* Ba2CuO2Cl (R-3m), at 300 K: r2SCAN frequency at 50% cumulative lattice thermal conductivity for 100 nm grains 58 1/cm, frequency at 90% cumulative lattice thermal conductivity for 100 nm grains 115 1/cm
* Y₂CrSbO₇ (Imma), 300 K: r2SCAN+U frequency at 50% cumulative lattice thermal conductivity for 100 nm grains 85 1/cm, frequency at 90% cumulative lattice thermal conductivity for 100 nm grains 310 1/cm
* Rb₂MnP₂S₆ (P2₁/c), 300 K: r2SCAN+rVV10 frequency at 50% cumulative lattice thermal conductivity for 100 nm grains 41 1/cm, frequency at 90% cumulative lattice thermal conductivity for 100 nm grains 177 1/cm
* PdSnSe₃ (C2/m), 600 K: r2SCAN+rVV10 frequency at 50% cumulative lattice thermal conductivity for 100 nm grains 54 1/cm, frequency at 90% cumulative lattice thermal conductivity for 100 nm grains 103 1/cm
* stannite Cu₂BeSnS₄, 600 K: r2SCAN frequency at 50% cumulative lattice thermal conductivity for 100 nm grains 50 1/cm, frequency at 90% cumulative lattice thermal conductivity for 100 nm grains 86 1/cm
* Sb2Te2S (R-3m), at 300 K: r2SCAN+rVV10 frequency at 50% cumulative lattice thermal conductivity for 100 nm grains 44 1/cm, frequency at 90% cumulative lattice thermal conductivity for 100 nm grains 129 1/cm
* RbVP2S7 (C2), at 600 K: r2SCAN+rVV10 frequency at 50% cumulative lattice thermal conductivity for 100 nm grains 56 1/cm, frequency at 90% cumulative lattice thermal conductivity for 100 nm grains 259 1/cm
* Na₄Al₃Ge₃O₁₂Cl sodalite, 600 K: r2SCAN frequency at 50% cumulative lattice thermal conductivity for 100 nm grains 49 1/cm, frequency at 90% cumulative lattice thermal conductivity for 100 nm grains 128 1/cm
* PdSiSe₃ (C2/m), 300 K: r2SCAN+rVV10 frequency at 50% cumulative lattice thermal conductivity for 100 nm grains 66 1/cm, frequency at 90% cumulative lattice thermal conductivity for 100 nm grains 132 1/cm
* LiScF4 (I41/a), at 300 K: r2SCAN frequency at 50% cumulative lattice thermal conductivity for 100 nm grains 96 1/cm, frequency at 90% cumulative lattice thermal conductivity for 100 nm grains 344 1/cm
* CaMgGeO₄ (Pnma), 600 K: r2SCAN frequency at 50% cumulative lattice thermal conductivity for 100 nm grains 83 1/cm, frequency at 90% cumulative lattice thermal conductivity for 100 nm grains 223 1/cm
* Ag2GaAlO4 (P-3m1), at 600 K: r2SCAN frequency at 50% cumulative lattice thermal conductivity for 100 nm grains 129 1/cm, frequency at 90% cumulative lattice thermal conductivity for 100 nm grains 369 1/cm
* NbO₂ (C2/m), 600 K: r2SCAN frequency at 50% cumulative lattice thermal conductivity for 100 nm grains 97 1/cm, frequency at 90% cumulative lattice thermal conductivity for 100 nm grains 279 1/cm
* CdSiAsP (I2₁2₁2₁), 600 K: r2SCAN frequency at 50% cumulative lattice thermal conductivity for 100 nm grains 46 1/cm, frequency at 90% cumulative lattice thermal conductivity for 100 nm grains 159 1/cm
* LiVCl₄ (P1̄), 300 K: r2SCAN+U+rVV10 frequency at 50% cumulative lattice thermal conductivity for 100 nm grains 76 1/cm, frequency at 90% cumulative lattice thermal conductivity for 100 nm grains 169 1/cm
* SrCa₂WN₄ (Pbca), 600 K: r2SCAN frequency at 50% cumulative lattice thermal conductivity for 100 nm grains 46 1/cm, frequency at 90% cumulative lattice thermal conductivity for 100 nm grains 125 1/cm